First-principles data

1. ScNiCoIn (F-43m): PET-OMat-S (machine-learned potential) volume per atom 15.3 Å³ per atom
2. Sr2AuO2Br (R-3m): DFT-PBEsol (remark: doubtful) harmonic mean of the directional hole effective masses 5.804 m₀
3. Zn2Pt5Cu (I4/mmm): DFT-r2SCAN formation energy from the elements -0.38 eV per atom
4. base-centered orthorhombic (BCO) NiTi, biaxially strained by -1% in the (001) plane: DFT-HSE06 lowest Γ-point phonon frequency excluding acoustic modes (imaginary reported as negative) 167.1 cm⁻¹